Simulation summary

Ti$_{4}$N$_{3}$(10-17) surface (R-3m) by r2SCAN -> surface energy 1.73 J/m2
Ti2MoIr (Fm-3m), (211) surface by LDA -> surface energy 3.10 J/m2
ZnPd$_{7}$Sr$_{2}$P$_{3}$(114) surface (I-4m2) by r2SCAN -> surface energy 1.11 J/m2
FeVSi(122) surface (P-62m) by r2SCAN -> surface energy 2.36 J/m2
CrCaBa$_{4}$Si$_{8}$B$_{4}$O$_{28}$(100) surface (Fmm2) by r2SCAN -> surface energy 1.09 J/m2
Al$_{4}$Ru$_{3}$Li(112) surface (Pmmm) by LDA -> surface energy 2.19 J/m2
In$_{8}$AuCu$_{7}$Te$_{16}$(112) surface (I-4) by r2SCAN -> surface energy 0.37 J/m2
NaGaTe2 (I4/mcm), (100) surface by r2SCAN -> surface energy 0.17 J/m2
PtZrGe$_{2}$(103) surface (P4/nmm) by r2SCAN -> surface energy 1.28 J/m2
HgLuCsTe$_{3}$(130) surface (Cmcm) by r²SCAN+rVV10 -> surface energy 0.36 J/m2
Pd$_{4}$YSi$_{2}$(111) surface (P4$_{2}$/mnm) by r2SCAN -> surface energy 1.58 J/m2
rhombohedral Cs4ZnP2 (cesium zinc phosphide) (R-3m), (10-11) face by r2SCAN -> surface energy 0.17 J/m2
Bi$_{2}$AsS$_{2}$(001) surface (P-1) by r²SCAN+D4 -> surface energy 0.17 J/m2
ordered Cu$_{3}$Ta$_{0.5}$Nb$_{0.5}$Se$_{4}$(310) surface (F-43m) by r2SCAN -> surface energy 0.59 J/m2
CdAg$_{2}$GeTe$_{2}$Se$_{2}$(101) surface (C2) by r²SCAN+rVV10 -> surface energy 0.40 J/m2
Ca2GaPN4 (I-4), (110) surface by r2SCAN (remark: may be polar) -> surface energy 1.63 J/m2